Task: estimate the PBEsol + harmonic transition-state theory on rescaled r2SCAN geometries and vibrations result for interstitial chlorine (Clᵢ) diffusion in V₂AlC in P6₃/mmc, #194 (along [001], the slowest diffusion direction) (remark: not checked against measurements; one saddle of the network is mostly a move of host atoms, with an assumed prefactor; most of the impurity would be trapped at vacancies, so a measured diffusivity would be lower).
Answer: log10 of the diffusion coefficient in m²/s at 100 °C -67.6, log10 of the diffusion coefficient in m²/s at 400 °C -39.9, log10 of the diffusion coefficient in m²/s at 800 °C -27.1, activation energy for diffusion from the Arrhenius slope at 400 °C 4.60 eV and common logarithm of the diffusion frequency factor D₀ in m²/s at 400 °C -5.4

Task: estimate the HSE06 on r2SCAN geometries result for Cu interstitial at the c-type screw TD in ZnO in P6₃mc, #186 (Burgers vector b = [0001], ξ ∥ [0001], most stable core structure found, defect spacing of 10.4 Å along the dislocation line) (remark: not checked against measurements).
Answer: ground-state charge of the core-segregated defect with EF at the middle of the band gap 1 e, most stable charge state in the bulk with the Fermi level at mid-gap 1 e and ε(+2/+1) − E_VBM,bulk at the core 1.18 eV